ZrWTe8 (P422), +2% biaxial strain in the (110) plane, other dimensions held; DFT-PBE; electronic density of states near the Fermi level (within about 0.2 eV) 0.299 states/eV per atom
C15 NaPt2 (Fd-3m, cubic), pressure: 2.5 GPa; DFT (r2SCAN); electronic density of states near the Fermi level (within about 0.2 eV) 0.355 states/eV per atom
hexagonal Y2NiMnO6 (P-6m2, hexagonal); DFT-PBEsol (remark: doubtful); electronic density of states near the Fermi level (within about 0.2 eV) 0.232 states/eV per atom; degree of spin polarisation around EF 27.83 %
ScTaGe4 (F222), +1.6% uniaxial strain along [100]; DFT (LDA); electronic density of states near the Fermi level (within about 0.2 eV) 0.355 states/eV per atom
Fe2Pt3Ni3 (Cmmm), at 10 GPa; DFT-PBE; electronic density of states near the Fermi level (within about 0.2 eV) 0.830 states/eV per atom; degree of spin polarisation around EF -54.64 %; maximum spin magnetic moment on a single atom 3.048 μ_B
tetragonal ZrSnS4 (P-4m2, tetragonal); DFT-PBEsol (remark: doubtful); electronic density of states near the Fermi level (within about 0.2 eV) 0.127 states/eV per atom
trigonal ordered WS1.5Se0.5 (P3m1, trigonal); rev-vdW-DF2 (remark: doubtful); electronic density of states near the Fermi level (within about 0.2 eV) 0.338 states/eV per atom
trigonal Au2PbSnO4 (P-3m1, trigonal); PW91; electronic density of states near the Fermi level (within about 0.2 eV) 0.365 states/eV per atom
cubic ScCd (Pm-3m, cubic), lattice parameters set to AuCd values; r2SCAN+rVV10; electronic density of states near the Fermi level (within about 0.2 eV) 0.884 states/eV per atom; Fermi velocity averaged over the Fermi surface 3.686 10⁵ m/s
Nb3WS4Se4, sheet; DFT (LDA); electronic density of states near the Fermi level (within about 0.2 eV) 0.620 states/eV per atom
tetragonal ZrRuN2 (P4/mmm, tetragonal); DFT-PBE; electronic density of states near the Fermi level (within about 0.2 eV) 0.731 states/eV per atom; Fermi velocity averaged over the Fermi surface 3.258 10⁵ m/s; degree of spin polarisation around EF -35.22 %; maximum spin magnetic moment on a single atom 0.483 μ_B
trigonal ScGe2GaTe5 (P3m1, trigonal); DFT (LDA); electronic density of states near the Fermi level (within about 0.2 eV) 0.410 states/eV per atom
trigonal HfZrNbN3 (P3m1, trigonal), uniaxially strained by +4.5% along [0001], zero transverse strain; DFT-PBE; electronic density of states near the Fermi level (within about 0.2 eV) 0.363 states/eV per atom; strain energy 29.01 meV atom⁻¹; uniaxial stress σ (positive in tension) 17.31 GPa
monoclinic ordered W0.125Mo0.875 (P2/m, monoclinic), (100) biaxial strain, ε = +1.6%; revPBE; electronic density of states near the Fermi level (within about 0.2 eV) 0.637 states/eV per atom
NbW5 (Cmmm), at 3 GPa; DFT-PBEsol; electronic density of states near the Fermi level (within about 0.2 eV) 0.415 states/eV per atom
monoclinic HfTaGe2Si2 (C2, monoclinic); WC; electronic density of states near the Fermi level (within about 0.2 eV) 0.285 states/eV per atom